Simulation summary

| Compound | Case | Theory | Remark | Result |
|---|---|---|---|---|
| single substitutional Ga impurity in the surface plane of Ir(100) | - | RPBE on rescaled rev-vdW-DF2 geometries | the same calculation in rev-vdW-DF2 missed its lab check on pure metals; the real surface reconstructs, unlike this one | energy change on replacing one iridium atom with gallium drawn from gaseous GaH3 less 3/2 H2, the removed atom going to solid iridium -2.46 eV; seg. energy (ref. like site at depth 3.8 Å, negative favors this site) -1.07 eV |
| C substituting for one Ir atom at a depth of 0.6 Å in Si-terminated IrSi(011) | c > a > b cell setting, C does not stay on the site when relaxed | rev-vdW-DF2 | this method missed its lab check on pure metals | E_sub (C from CH4(g) − 2 H2(g), Ir to Ir(s)) 3.86 eV |
| B-substituted C54-TiSi2(111) (Si-terminated, one Si → B, site depth 4.4 Å) | indices refer to a cell with a < b < c | RPBE on rescaled rev-vdW-DF2 geometries | the same calculation in rev-vdW-DF2 missed its lab check on pure metals; the clean surface is partly reconstructed | energy change on replacing one silicon atom with boron drawn from gaseous BH3 less 3/2 H2, the removed atom going to solid silicon 0.56 eV |
| Mg in place of one Sc atom 2.6 Å below the Al/Sc-terminated Al3Sc(111) surface | - | r2SCAN+rVV10 on rescaled rev-vdW-DF2 geometries | the same calculation in rev-vdW-DF2 missed its lab check on pure metals | reaction energy ΔE for host + Mg(s) → Mg-substituted host + Sc(s) 1.88 eV; seg. energy (ref. like site at depth 4.9 Å, negative favors this site) -0.38 eV |
| single Zn-for-Si substitution 4.9 Å under the mixed Ni–Si termination of NiSi(111) | c > a > b cell setting | RPBE on rescaled rev-vdW-DF2 geometries | the same calculation in rev-vdW-DF2 missed its lab check on pure metals | reaction energy ΔE for host + Zn(s) → Zn-substituted host + Si(s) 0.63 eV |
| Sn in place of one Rh atom in the top plane of the Rh(110) surface | - | rev-vdW-DF2 | this method missed its lab check on pure metals | substitution energy referenced to solid α-Sn and solid Rh -2.36 eV |
| Ta in place of one Al atom 2.8 Å below the Al-terminated RuAl(100) surface | - | RPBE on rescaled rev-vdW-DF2 geometries | the same calculation in rev-vdW-DF2 missed its lab check on pure metals | reaction energy ΔE for host + Ta(s) → Ta-substituted host + Al(s) -0.28 eV; seg. energy (ref. like site at depth 5.8 Å, negative favors this site) 0.21 eV |
| Si-terminated hexagonal MoSi2(10-11) with one Mo atom 2.4 Å below the surface replaced by Cl | Cl moves off-site on relaxation | r2SCAN+rVV10 on rescaled rev-vdW-DF2 geometries | the same calculation in rev-vdW-DF2 missed its lab check on pure metals; metastable, as a structure with a displaced host atom lies over 1 eV lower | incorporation energy of Cl in place of Mo (Cl supplied by gaseous HCl minus ½ H2, displaced atom going to crystalline Mo) 5.91 eV |
| W substituting for one Al atom in the outermost atomic layer of Al-terminated Al3Ti(110) | - | RPBE on rescaled rev-vdW-DF2 geometries | the same calculation in rev-vdW-DF2 missed its lab check on pure metals | reaction energy ΔE for host + W(s) → W-substituted host + Al(s) 2.38 eV; seg. energy (ref. like site at depth 5.4 Å, negative favors this site) 0.93 eV |
| substitutional Sb on the Ni site 0.7 Å below the Ni-terminated δ-Ni2Si(100) surface | c > a > b cell setting, Sb does not stay on the site when relaxed | BEEF-vdW on rescaled rev-vdW-DF2 geometries | the same calculation in rev-vdW-DF2 missed its lab check on pure metals; the clean slab may be magnetic | substitutional formation energy E_f (μ_Sb from gaseous SbH3 minus 3/2 H2, μ_Ni from ferromagnetic solid Ni) -1.34 eV |
| P in place of one Si atom 0.4 Å below the Si-terminated ZrSi2(021) surface | axes c < a < b | rev-vdW-DF2 | this method missed its lab check on pure metals | energy change on replacing one silicon atom with phosphorus drawn from gaseous PH3 less 3/2 H2, the removed atom going to solid silicon -1.32 eV; seg. energy (ref. like site at depth 5.3 Å, negative favors this site) -0.70 eV |
| Ru(10-11) with one Ru atom 0.3 Å below the surface replaced by O | O moves off-site on relaxation | rev-vdW-DF2 | this method missed its lab check on pure metals; metastable, as the impurity lies lower away from the site | substitutional formation energy E_f (μ_O from gaseous H2O minus H2, μ_Ru from bulk solid Ru) 0.76 eV; seg. energy (ref. like site at depth 4.4 Å, negative favors this site) -3.02 eV |